First-principles data

Within GGA-PBEsol, HfWCN [P3m1] is found to have a volume of 11.2 Å³ per atom.
CaSnCl₄ [C2/m, monoclinic] (+3.6% biaxial strain in the (100) plane) was studied in r2SCAN+rVV10, where its energy relative to the unstrained cell equals 10.27 meV/atom and its mean in-plane stress, positive in tension equals 1.670 GPa.
Ti₄InPbN₂ [P-6m2, hexagonal] was studied in optB88-vdW (remark: doubtful: it includes the strain energy of another functional's geometry), where its formation energy equals -1.10 eV per atom.
Mo3Au [Pm-3n] was studied in HSE12s, where its computed band gap equals 0.00 eV.